## ordered ZnS0.5Se0.25Te0.25 in Cm, with the lattice vectors of Sn4S2SeTe
DFT-PBEsol results
lowest optical phonon at the zone centre (negative if imaginary): 36.84 cm⁻¹

## niobium monoxide in Pm-3m, uniaxial [111] strain of +1%
DFT-r2SCAN results
lowest optical phonon at the zone centre (negative if imaginary): 127.9 cm⁻¹

## 1T-VTe2 in P-3m1, +6.75% shear strain between [1-100] and [11-20]
HSE06+D3(BJ) results
lowest optical phonon at the zone centre (negative if imaginary): 106.2 cm⁻¹

## Mo2SiC in Imm2
DFT-r2SCAN results
lowest optical phonon at the zone centre (negative if imaginary): 161.2 cm⁻¹

## CuAgB2S4 in I-4, -1.2% isotropic strain within the (100) plane
DFT-r2SCAN results
lowest optical phonon at the zone centre (negative if imaginary): 61.35 cm⁻¹

## ordered Cd0.8Zn0.2S0.4Te0.6 in R3m
PET-MAD-S 1.6 (machine-learned potential) results
lowest optical phonon at the zone centre (negative if imaginary): 23.74 cm⁻¹

## Ga5AlP2As4 in R3, +3.6% uniaxial strain along [1-100]
DFT-r2SCAN results
lowest optical phonon at the zone centre (negative if imaginary): 67.56 cm⁻¹

## Nb2WB6 in R-3m
HISS results
lowest optical phonon at the zone centre (negative if imaginary): 121.9 cm⁻¹